| compound | space group | system | functional | remark | result |
|---|---|---|---|---|---|
| ordered In2Se1.5S1.5 | Cm | - | HSE06+D3(BJ) | doubtful | electron effective mass m* 0.38 m₀ |
| Nb2 Tl1 | I4/mmm | - | PBEsol+SOC | - | lowest optical phonon frequency at Γ (imaginary shown as negative) 132.3 cm⁻¹ |
| Br3 Cl3 Cs2 Li4 | I222 | - | LAK | - | formation energy referenced to the P-4m2 phases of CsLi2Br3 and CsLi2Cl3 5.561 meV atom⁻¹ |
| Sc3Zr2TiCo6 | Cmmm | - | PET-OMat-S (machine-learned potential) | - | average volume per atom 15.4 Å³/atom |
| ordered Al0.5In0.5O | I4mm | under uniaxial strain of -1% in the [110] direction | r2SCAN | - | a-axis lattice constant 3.616 Å; lattice parameter c 9.115 Å; density ρ 4.844 g cm⁻³; avg. NN distance rNN 1.974 Å; shortest center-to-vertex distance in the Al coordination polyhedron 1.891 Å; first-shell Al bond distance (max.) 1.891 Å |
| Hf3WN4 | Cmmm | - | HSE06 | - | DOS within ~0.2 eV of EF 0.188 states/eV per atom |
| Ga1 Nb2 | I4/mmm | - | PBEsol+SOC | - | DOS within ~0.2 eV of EF 0.978 states/eV per atom; ⟨vF⟩ 2.890 10⁵ m/s |
| C3 Si5 | R3m | - | LDA | - | DOS within ~0.2 eV of EF 0.166 states/eV per atom |
| CdBeZn2S4 | R3m | - | PET-OMat-S (machine-learned potential) | - | average volume per atom 20.1 Å³/atom |
| tetragonal SrRuO3 | I4/mcm | uniaxial [001] strain of +2%, laterally clamped | PBEsol | - | lowest optical phonon frequency at Γ (imaginary shown as negative) -72.74 cm⁻¹ |
| As1 Ca2 Rh3 | R-3m | +1% biaxial strain parallel to (0001) | PBEsol+DMFT | - | max. long-lived d moment (PM state) 0.057 μ_B; highest instantaneous on-site magnetic moment of the d electrons 1.088 μ_B; quasiparticle mass enhancement 1.119 |
| Ac1 K2 La1 Te4 | P2/m | - | HSE06 | doubtful | electron effective mass m* 0.49 m₀ |